crystal  symmetry  functional  remark  formation energy from the elements [eV atom⁻¹]
Ba₇Bi₂FeO₂  I4/mmm  PBEsol  doubtful  -1.11
BaO₈TiV₂  P3̄m1  WC  -  -2.96